- amorphous Al44Ge29Si21B6 oxide: r²SCAN with HSE06's shift (remark: a learned potential made the glass) calculated Tauc gap 5.117 eV, refractive index at 633 nm 1.599
- amorphous Hf40Zr40Y20 oxynitride with 19% N: r²SCAN with HSE06's shift (remark: a learned potential made the glass) calculated Tauc gap 3.715 eV, refractive index at 633 nm 2.266
- amorphous 75HfO2–25Ta2O5 (mol%): r²SCAN with HSE06's shift (remark: a learned potential made the glass) calculated Tauc gap 4.952 eV, refractive index at 633 nm 2.095
- amorphous Si0.78B0.14Ca0.08O0.293N1.038: r²SCAN with HSE06's shift (remark: a learned potential made the glass) calculated Tauc gap 4.731 eV, refractive index at 633 nm 1.920
- amorphous 70.1HfO2–29.9Ta2O5 (mol%): r²SCAN with HSE06's shift (remark: a learned potential made the glass) calculated Tauc gap 4.804 eV, refractive index at 633 nm 2.135
- amorphous 44.1ZnO–26.9SnO2–21.5WO3–7.5Ga2O3 (mol%): r²SCAN with HSE06's shift (remark: a learned potential made the glass) calculated Tauc gap 3.485 eV, refractive index at 633 nm 1.978
- amorphous Ge30S28Te26Se16: r²SCAN with HSE06's shift (remark: a learned potential made the glass; this method failed a lab check: Tauc gap, between like materials) calculated Tauc gap 1.174 eV
- amorphous Si76Al16B8 oxide: r²SCAN with HSE06's shift (remark: a learned potential made the glass) calculated Tauc gap 7.191 eV, refractive index at 633 nm 1.477
- amorphous 27.4Ta2O5–42TiO2–30.6SiO2 (mol%): r²SCAN with HSE06's shift (remark: a learned potential made the glass) calculated Tauc gap 4.374 eV, refractive index at 633 nm 2.046
- amorphous Ge33In11Te56: r²SCAN with HSE06's shift (remark: a learned potential made the glass; this method failed a lab check: Tauc gap, between like materials) calculated Tauc gap 0.400 eV
- amorphous 67.4HfO2–27.4MgO–5.3Al2O3 (mol%): r²SCAN with HSE06's shift (remark: a learned potential made the glass) calculated Tauc gap 5.636 eV, refractive index at 633 nm 1.981
- amorphous 85HfO2–15TiO2 (mol%): r²SCAN with HSE06's shift (remark: a learned potential made the glass) calculated Tauc gap 4.396 eV, refractive index at 633 nm 2.132